crystal, symmetry, method, largest local magnetic moment (spin contribution) [μ_B]
Mg4InFeO7, P63/mmc, PBE+U, 4.320